compound	space group	theory	density ρ [g/cc]	signed distance to the hull of all other phases (positive above) [meV per atom]	cohesive energy E_c [eV/atom]
Ba2Ag6S5	P-1, No. 2	r2SCAN	5.93	28	3.60